First-principles data

At the DFT-HSE06 level, trigonal HfV₃Ga₂N₂ in P3m1 shows an electronic density of states near the Fermi level (within about 0.2 eV) of 0.436 states/eV per atom. According to DFT-HSE06, orthorhombic W₂SiGe in Pmmm has an electronic density of states near the Fermi level (within about 0.2 eV) of 0.564 states/eV per atom, an average Fermi velocity of 7.033 10⁵ m/s, an arithmetic mean of the Voigt and Reuss shear moduli of 77.61 GPa, an aggregate Young's modulus Y (VRH) of 208.9 GPa, a ν_VRH of 0.346 and a longitudinal sound velocity v_l (polycrystalline) of 5.022 km s⁻¹. According to DFT-r2SCAN, orthorhombic CuSnSb₂ in Cmmm has an electronic density of states near the Fermi level (within about 0.2 eV) of 0.483 states/eV per atom. According to DFT-HSE06, orthorhombic Sn₃PbSi₂ in Imm2 (+2.4% biaxial strain in the (100) plane) has an electronic density of states near the Fermi level (within about 0.2 eV) of 0.062 states/eV per atom, a total energy per atom referenced to zero strain of 11.12 meV per atom and a half-trace of the in-plane stress tensor (compression negative) of 2.279 GPa. According to DFT-r2SCAN, orthorhombic TiZrGe in Ima2 has an electronic density of states near the Fermi level (within about 0.2 eV) of 0.471 states/eV per atom, an isotropically averaged Drude plasma energy of 3.232 eV and a direction-averaged ρλ of 18.88 10⁻¹⁶ Ω m². According to DFT-PBEsol, tetragonal TiPt₃In₂ in P4/mmm (on the lattice of TiRh3In2) has an electronic density of states near the Fermi level (within about 0.2 eV) of 0.581 states/eV per atom, an isotropically averaged Drude plasma energy of 5.108 eV, an ab-plane unscreened plasma frequency of 5.597 eV, a Drude plasma frequency for light polarized along c of 3.953 eV, a direction-averaged ρλ of 10.82 10⁻¹⁶ Ω m² and an in-plane ρλ product of 8.999 10⁻¹⁶ Ω m². According to r2SCAN+SOC, trigonal BaSrCu₂Si₂ in P3̄m1 (on the lattice of BaCaCu2Si2) has an electronic density of states near the Fermi level (within about 0.2 eV) of 0.676 states/eV per atom. According to DFT-PBEsol, Nb2MoZn in P4/mmm (-2.25% uniaxial strain along [110]) has an electronic density of states near the Fermi level (within about 0.2 eV) of 0.485 states/eV per atom, a total energy per atom referenced to zero strain of 5.482 meV per atom and a uniaxial stress (tension positive) of -5.015 GPa.